When the titanium iron antimonide Ti2Fe3Sb [P-3m1] is calculated with r²SCAN, the theoretical density is 7.47 g/cm3, the formation energy with respect to competing phases is 133 meV atom⁻¹, the cohesive energy per atom is 4.48 eV per atom and the electronic DOS g(E_F) is 0.88 per eV per atom.